{"compound": "tetragonal YRh2Zn2(100)", "space_group": "P4/mbm", "system": "14.4 Å thin film", "method": "HSE06 hybrid DFT", "density of states within about 0.2 eV of the Fermi level [states/eV per atom]": 0.309}
{"compound": "Ga7AlSe5S3", "space_group": "P3m1", "system": "neutral S vacancy (site 2 of 3), 48-atom cell, from the pure elements", "method": "DFT-LDA", "remark": "doubtful: it includes the strain energy of another functional's geometry", "defect formation energy [eV]": 3.39}
{"compound": "monoclinic Ga2Al2BAs5", "space_group": "Cm", "system": "neutral Al on the As site (AlAs) (site 4 of 5), 30-atom cell, μi = μi(pure element)", "method": "r2SCAN meta-GGA", "defect formation energy [eV]": 3.09}
{"compound": "tetragonal AcZnAsO(101)", "space_group": "P4/nmm", "system": "7.6 Å thin film", "method": "PET-MAD-S 1.6 (machine-learned potential)", "surface energy [J/m²]": 0.79}
{"compound": "trigonal PuH3", "space_group": "P-3m1", "system": "Sc at the Pu position (ScPu), sublattice concentration 1/12", "method": "TM", "remark": "doubtful", "density of states within about 0.4 eV of the Fermi level [states/eV per atom]": 0.569, "spin polarisation near the Fermi level [%]": 14.89, "net spin moment of the cell [μB]": 17, "largest spin moment on one atom [μB]": 4.769}
{"compound": "LaPtAuSi2", "space_group": "P4/nmm", "system": "(100) surface, 6.5 Å film", "method": "r2SCAN+SOC", "density of states within about 0.2 eV of the Fermi level [states/eV per atom]": 0.515}
{"compound": "Hf3SnN2", "space_group": "P63/mmc", "system": "neutral Hf vacancy (3-fold site), 36-atom cell", "method": "r2SCAN meta-GGA", "density of states within about 0.4 eV of the Fermi level [states/eV per atom]": 0.330}
{"compound": "tetragonal ScRh2Ni", "space_group": "P4/mmm", "method": "r2SCAN meta-GGA", "lattice constant a [Å]": 3.912, "lattice constant c [Å]": 3.665}